{"formula": "Mo", "sg": "No. 229", "case": "-1.6% biaxial strain in the (001) plane", "xc": "PW91", "in-plane ρλ product [10⁻¹⁶ Ω m²]": 5.834, "product of resistivity and electron mean free path along the c direction [10⁻¹⁶ Ω m²]": 5.787, "energy difference ΔE with respect to the unstrained lattice [meV per atom]": 14.66, "average in-plane stress (tensile positive) [GPa]": -8.874}